Simulation summary

Crystal & Method & Remark & Fermi surface area (both spin channels included) [Å⁻²] & Mean Fermi velocity v$_F$ [×10⁵ m/s] & Fermi-level DOS per atom [states/(eV atom)] \\
\hline
L12 NbRh$_3$ & HSE & not checked against measurements & 28.6 & 7.70 & 0.364 \\